Crystal & Method & Remark & Hopping rate per path for step descent at 25 °C [s⁻¹] & Hopping rate per path for step descent at 100 °C [s⁻¹] & Hopping rate per path for step descent at 250 °C [s⁻¹] & Hopping rate per path for step descent at 400 °C [s⁻¹] \\
\hline
Zr monomer at an A step (square microfacet) on Os(0001) & transition-state theory on PBEsol with r2SCAN+rVV10's prefactor & the same calculation in r2SCAN+rVV10 missed its lab check on barriers & 0.82 & 270 & 200000 & 7.9e+06 \\
Sb monomer at a close-packed step on Rh(100) & transition-state theory on RPBE with PBEsol's prefactor & the same calculation in r2SCAN+rVV10 missed its lab check on barriers & 1e-08 & 0.00013 & 6.2 & 2400 \\
Pd monomer at an A step (square microfacet) on Au(111) & transition-state theory on r2SCAN+rVV10 & this method missed its lab check on barriers & 270 & 27000 & 5e+06 & 9.1e+07 \\
Bi monomer at an A step (square microfacet) on Pd(111) & transition-state theory on PBEsol & the same calculation in r2SCAN+rVV10 missed its lab check on barriers & 0.056 & 28 & 32000 & 1.6e+06 \\